{"formula": "cubic antiperovskite Ca3GeO", "case": "-0.75% [001] uniaxial strain", "xc": "DFT-HSE06", "density [g/cm³]": 3.321, "mean distance to the nearest neighbour [Å]": 2.546, "shortest distance from O to its first shell of neighbours [Å]": 2.341, "longest distance from O to its first shell of neighbours [Å]": 2.361, "mean transverse strain [%]": 0.125}
{"formula": "MgHgIrCu3", "sg": "R3m, rhombohedral", "xc": "DFT-r2SCAN", "density [g/cm³]": 11.38, "mean distance to the nearest neighbour [Å]": 2.595, "mean distance from Mg to its 16 nearest neighbours [Å]": 2.972, "mean distance from Hg to its 16 nearest neighbours [Å]": 2.973}
{"formula": "zinc-blende BeS", "case": "-1% [110] uniaxial strain", "xc": "DFT-r2SCAN", "density [g/cm³]": 2.372, "mean distance to the nearest neighbour [Å]": 2.102, "shortest distance from Be to its first shell of neighbours [Å]": 2.102, "longest distance from Be to its first shell of neighbours [Å]": 2.110, "mean transverse strain [%]": 0.198, "experimental value": "unstrained BeS (ZnS type, F-43m): density 2.36 g/cm³"}
{"formula": "Ta2W2Co", "sg": "I4/mmm, tetragonal", "xc": "DFT-r2SCAN", "remark": "not the ground state", "density [g/cm³]": 16.55, "mean distance to the nearest neighbour [Å]": 2.702, "lattice constant a [Å]": 3.166, "lattice constant c [Å]": 15.78, "mean distance from the Co site to its 8 nearest neighbours [Å]": 2.694}